KNiRhBr6 [P312] / r2SCAN+U+rVV10 / electron band mass 5.20 mₑ
MgZr3NiIr2Al2 [Amm2] / r²SCAN / bulk modulus K 148 GPa
La6As2PTe3 [C2/m] / r2SCAN+rVV10 / elastic tensor component C44 68.9 GPa / elastic tensor component C55 31.5 GPa / elastic tensor component C66 26.0 GPa / elastic tensor component C15 20.3 GPa / elastic tensor component C25 -11.6 GPa / elastic tensor component C35 -9.2 GPa
C4H6Mn2O6 [P2_1/c] / r2SCAN+U+rVV10 / valence-band separation Ev1 − Ev2 within the VBM spin channel 0.05 eV
Sr2PtGa3 [Pmm2] / r²SCAN / atomic volume 24.9 A^3/atom
PbEuBr4 [R-3m] / r2SCAN+rVV10 / magnetic moment 1.17 μB per atom
YCu4P3 [P4/nmm] / r²SCAN / elastic tensor component C11 146 GPa / elastic tensor component C12 103 GPa / elastic tensor component C13 106 GPa / elastic tensor component C33 179 GPa / elastic tensor component C44 69.2 GPa / elastic tensor component C66 73.2 GPa
Cu3AgAu4 [Pmma] / r²SCAN / ε′(633 nm) -11 / imaginary dielectric function ε2(633 nm) 9.2